[rVV10] ordered SnS1.5Se0.5 (P-1), 2D sheet, 1 layer: calculated lowest direct bandgap = 1.135 eV